r²SCAN predicts that a-Se-Ge-Ga-Si (25 at.% Ge, 11 at.% Ga and 5 at.% Si, balance Se) (remark: a learned potential made the glass) has a static dielectric constant of 12.9.

r²SCAN predicts that amorphous titanium niobium bismuth oxide (Nb/(Ti+Nb+Bi) = 0.3, Bi/(Ti+Nb+Bi) = 0.14) (remark: a learned potential made the glass) has a static dielectric constant of 28.8.

r²SCAN predicts that amorphous Ta37La36Hf27 oxide (remark: a learned potential made the glass) has a static dielectric constant of 20.4.

r²SCAN predicts that a-SiB9.5C3.5N2.667 (ρ = 3.055 g/cm³) (remark: a learned potential made the glass) has a static dielectric constant of 17.5.

r²SCAN predicts that a-H-C-Si-O (30 at.% C, 12 at.% Si and 8 at.% O, balance H, ρ = 2.108 g/cm³) (remark: a learned potential made the glass) has a static dielectric constant of 5.08.

r²SCAN predicts that amorphous Si63B23Al14 oxynitride with 57% N (remark: a learned potential made the glass) has a static dielectric constant of 6.27.

r²SCAN gives amorphous Ge27S45Te28 (remark: a learned potential made the glass) a static dielectric constant of 9.86.

r²SCAN predicts that amorphous Zn56Ge30W14 oxide (remark: a learned potential made the glass) has a static dielectric constant of 10.7.

r²SCAN gives a-B0.491C0.091N0.418:H (45 at.% H, ρ = 1.897 g/cm³) (remark: a learned potential made the glass) a static dielectric constant of 5.17.

r²SCAN gives amorphous lanthanum zirconium niobium oxide (Zr/(La+Zr+Nb) = 0.26, Nb/(La+Zr+Nb) = 0.24) (remark: a learned potential made the glass) a static dielectric constant of 22.6.

r²SCAN predicts that a-Se-Te-Ge-Si (34 at.% Te, 20 at.% Ge and 6 at.% Si, balance Se) (remark: a learned potential made the glass) has a static dielectric constant of 14.9.

r²SCAN predicts that amorphous Ge18Ga10S40Te32 (remark: a learned potential made the glass) has a static dielectric constant of 14.7.

r²SCAN gives a-LaZrON (20.8 at.% La, 20.8 at.% Zr, 29.2 at.% O and 29.2 at.% N) (remark: a learned potential made the glass) a static dielectric constant of 27.7.

r²SCAN predicts that amorphous Si50Al24Y16Ca10 oxide (remark: a learned potential made the glass) has a static dielectric constant of 7.70.

r²SCAN gives a-Se-S-Si (37 at.% S and 5 at.% Si, balance Se) (remark: a learned potential made the glass) a static dielectric constant of 6.19.

r²SCAN predicts that amorphous Ga42Ge30W20In8 oxide (remark: a learned potential made the glass) has a static dielectric constant of 8.53.

r²SCAN predicts that amorphous As35Sb20Ge15Te30 (remark: a learned potential made the glass) has a static dielectric constant of 27.7.

r²SCAN predicts that a-Se-Sb-Ge (35 at.% Sb and 7 at.% Ge, balance Se) (remark: a learned potential made the glass) has a static dielectric constant of 23.9.

r²SCAN gives a-SiON (38 at.% Si, 34.1 at.% O and 27.9 at.% N) (remark: a learned potential made the glass) a static dielectric constant of 5.60.

r²SCAN gives amorphous zirconium lead oxide (Pb/(Zr+Pb) = 0.49) (remark: a learned potential made the glass) a static dielectric constant of 21.6.

r²SCAN gives a-Si0.585N0.415:H (35 at.% H, ρ = 2.561 g/cm³) (remark: a learned potential made the glass) a static dielectric constant of 9.96.

r²SCAN predicts that amorphous Hf52Sc48 oxynitride with 50% N (remark: a learned potential made the glass) has a static dielectric constant of 24.1.

r²SCAN gives amorphous gallium germanium tungsten zinc oxide (Ge/(Ga+Ge+W+Zn) = 0.3, W/(Ga+Ge+W+Zn) = 0.2, Zn/(Ga+Ge+W+Zn) = 0.2) (remark: a learned potential made the glass) a static dielectric constant of 8.84.

r²SCAN predicts that a-As-Ge-Te-S (20 at.% Ge, 17 at.% Te and 15 at.% S, balance As) (remark: a learned potential made the glass) has a static dielectric constant of 18.1.

r²SCAN gives amorphous silicon yttrium calcium oxide (Y/(Si+Y+Ca) = 0.38, Ca/(Si+Y+Ca) = 0.1) (remark: a learned potential made the glass) a static dielectric constant of 10.2.

r²SCAN predicts that a-Si0.188C0.725N0.087:H (31 at.% H, ρ = 2.228 g/cm³) (remark: a learned potential made the glass) has a static dielectric constant of 9.03.

r²SCAN gives amorphous magnesium silicon aluminum oxide (Si/(Mg+Si+Al) = 0.32, Al/(Mg+Si+Al) = 0.3) (remark: a learned potential made the glass) a static dielectric constant of 7.56.

r²SCAN predicts that a-Te-Ge-Se (32 at.% Ge and 25 at.% Se, balance Te) (remark: a learned potential made the glass) has a static dielectric constant of 17.8.

r²SCAN predicts that a-B-Y-O (cation ratio B:Y = 61:39) (remark: a learned potential made the glass) has a static dielectric constant of 9.96.

r²SCAN gives a-SiMgON (26.1 at.% Si, 15.3 at.% Mg, 41 at.% O and 17.6 at.% N) (remark: a learned potential made the glass) a static dielectric constant of 7.44.

r²SCAN predicts that amorphous Hf64Si30Ti6 oxide (remark: a learned potential made the glass) has a static dielectric constant of 12.0.

r²SCAN predicts that amorphous titanium lead oxide (Pb/(Ti+Pb) = 0.4) (remark: a learned potential made the glass) has a static dielectric constant of 28.5.